W(110)-(2×1) with 0.5 ML of O in threefold hollow sites, surface W atom (bonded to 14 W; 3.4 Å below the surface's top heavy atom; one of 16 alike) | r2SCAN ΔSCF on r2SCAN+rVV10 geometries (remark: its lab check passed, but had no case like this) | core-level W 4f7/2 binding energy (from the Fermi level, calibrated to one measured line): 31.40 eV | core-level W 4f7/2 binding-energy shift (relative to the substrate's own line): 0.01 eV | initial-state part of the W 4f7/2 shift (relative to the substrate's own line): -0.03 eV | final-state (screening) part of the W 4f7/2 shift (relative to the substrate's own line): 0.04 eV